With RPBE on rescaled r2SCAN geometries, we obtain for the Zr-C pair (Zr on Cu's site and interstitial C) in Cu [Fm-3m] (108-site supercell, 2.10 Å apart, sharing 4 host neighbours, C beside 5 Cu) (remark: not checked against measurements) an E_bind (> 0 attractive, < 0 repulsive) of 0.589 eV. Calculations on the (Cu_Ga–O_As) defect complex in GaAs (most stable geometry for each charge state) with HSE yield a relaxation volume (charge state -1, electron reservoir at the VBM) of -20.1 Å^3, a relaxation volume of the defect with charge -1, electron chemical potential at the CBM of -39.0 Å^3, a ∂E^f/∂ε_biax, (001) plane, tensile ε > 0, q = -1, E_F = VBM of 104 meV/%, a lowest slope of formation energy vs. tensile strain among defect orientations, uniaxial stress along [110], charge -1, Fermi level at the valence band maximum of 26 meV/% and a strain coefficient of the formation energy (tension positive) for uniaxial loading along [110] with free lateral relaxation, most positive over orientations, charge -1, Fermi level at E_V of 76 meV/%. Calculations on the reaction [C4H7O]* + MoCl5 → Cl* + [C4H7O]MoCl4* at a full inhibitor layer of butanal (bound by butanal → C4H7O* + ½ H2; 5.9 per nm²), less one molecule per cell, on Mo(110) (clean surface) (1.54 nm² periodic slab, gas held at 10 Pa) with transition-state theory on rev-vdW-DF2//r2SCAN+rVV10 (remark: not checked against measurements; each molecule is taken to wait as the bound ion; from a constrained structure, not a true saddle; the adsorbed precursor is ionized, so this holds only at about one per cell; the rate leaves out the wait in a deeper state, so may be far too fast; the top may be a constrained point on the way into the layer; with estimated vibrations) yield a log10 of the first-order rate constant for reaction of the adsorbed species, in s⁻¹, at 400 °C of 8.7. With harmonic transition-state theory on r2SCAN+rVV10//rev-vdW-DF2, we obtain for the reaction Hacac* → acac* + H* on Ni/Si-terminated NiSi(111) (Hacac: acetylacetone (enol), acac: acetylacetonate) (remark: the same calculation in rev-vdW-DF2 missed its lab check on barriers) a log10 of the rate constant of the forward reaction in s⁻¹ at 200 °C of 10.7, a log10 of the rate constant of the forward reaction in s⁻¹ at 300 °C of 11.3, a log10 of the rate constant of the forward reaction in s⁻¹ at 400 °C of 11.7, a base-10 logarithm of the per-site reverse rate constant in s⁻¹ at 300 °C and unit coverages of -0.2 and a log10 of the reaction probability per incident gas molecule at 300 °C of 0.0. With ωB97M-V//ωB97X-D3(BJ), we obtain for cleavage of the CBr–Cl bond in gas-phase CClBr (remark: not checked against measurements) a bond strength (BDE, 0 K) of 3.43 eV. Calculations on the reaction RuO(cymene)* → RuO* + cymene* on Ru(0001) (cymene: p-cymene) with optB88-vdW//rev-vdW-DF2 (remark: this method puts whole depositions too far uphill) yield a ΔE_rxn (species adsorbed separately) of -0.12 eV. With transition-state theory on HSE06-D3(BJ)//r2SCAN+rVV10, we obtain for trimethylaluminium adsorbed on methylated amorphous SiO2 with 2.8 × 10¹⁴ Si-CH3/cm² and 1.4 × 10¹⁴ OH/cm² (SiOCH model) (1.45 nm² surface unit cell) (remark: not checked against measurements; one patch of a glass that a learned potential made; the slab may have a lower form) an Arrhenius activation energy E_a,des for desorption of the intact molecule, T = 250 °C of 0.92 eV, a log10[k_des,mol (s⁻¹)] at 150 °C of 6.9, a log10[k_des,mol (s⁻¹)] at 250 °C of 9.1, a log10[k_des,mol (s⁻¹)] at 350 °C of 10.5 and a log10[k_des,mol (s⁻¹)] at 450 °C of 11.5. With rev-vdW-DF2//r2SCAN+rVV10, we obtain for the reaction SiH2CH3* → SiH2* + CH3* (decomposition of an adsorbed fragment; the group's CH3 moves to a surface Si atom that is three or more bonds from its site, and its Si atom bonds to a surface Ge atom that is two bonds from its site) at the two atoms of one dimer (Si-SiH2CH3 and Si-H) on otherwise adsorbate-free Si0.5Ge0.5(001) 2×1 surface, epitaxially strained to Si (−2.0%) (surface cell area 2.36 nm²) (remark: not checked against measurements; a state with two lone dangling bonds may have a lower, spin-polarized form; one random arrangement of the alloy) a reaction energy ΔE of 0.12 eV. Calculations on an isolated Se atom on suspended monolayer h-BN with one N monovacancy (the relaxed defect's two sides differ, and one is called the upper, where it lands from above) with r2SCAN+rVV10 yield a height above the sheet's mid-plane of 1.59 Å, a net Bader charge of selenium of -0.93 e, a magnetic moment in the PAW sphere of Se of 0.07 μB, a nearest-neighbour Se(guest)–B(sheet) separation of 2.06 Å, a maximum displacement of the membrane atoms of 0.86 Å and a total spin magnetic moment of 1 μ_B. With HSE, we obtain for near-interface oxygen vacancy in a-SiO2/a-InGaZnO4 (site with 1 Ga, 1 In and 1 Zn neighbors in amorphous InGaZnO4, 3.1 Å away from interface 2) (remark: one site in one model; a metastable level; the glass itself may hold the carrier; this method missed its lab check) an energy of the vertical +1 → 0 charge transition level measured from the valence band edge of amorphous InGaZnO4 of 3.15 eV, an E(q = 0, geometry of q = +1) − E(q = 0, relaxed geometry) of 0.89 eV, an energy of the vertical 0 → +1 charge transition level measured from the valence band edge of amorphous InGaZnO4 of 1.19 eV, an E(q = +1, geometry of q = 0) − E(q = +1, relaxed geometry) of 1.07 eV and a configuration coordinate displacement ΔQ for the +1/0 transition of 5.1 amu^½ Å. Calculations on cleavage of the Sb(OH)2–O bond in gas-phase SbO(OH)2 with PBE0-D3(BJ)//ωB97X-D3(BJ) (remark: not checked against measurements) yield a bond strength (BDE, 0 K) of 3.22 eV. Calculations on Si–N bond scission by aqueous HF/CH3COOH in the SiN_x model cluster Si(NH2)3-N(SiH3)2 (3 additional explicit water molecules, 1 M preassociated etchant, associative pathway) with ωB97M-V/SMD//B3LYP-D4 (remark: this method missed its lab check) yield a Gibbs free energy change from the separated reactants to the fourth intermediate (an adduct) at 25 °C of -60.8 kJ/mol, a Gibbs free energy of TS5 (H transfer) relative to the separated reactants at 25 °C of -41.8 kJ/mol, a ΔG(INT5, adduct) at 25 °C relative to separated reactants of -53.9 kJ/mol, a ΔG(TS6, Si–N cleavage) vs. separated reactants at 25 °C of -35.4 kJ/mol and a relative Gibbs energy of the post-reaction complex (25 °C, separated reactants as zero) of -114.5 kJ/mol.